First-principles data

- KSbS2 (space group C2/c), (22-1) facet: r2SCAN+rVV10 surface energy per unit area 0.32 J m-2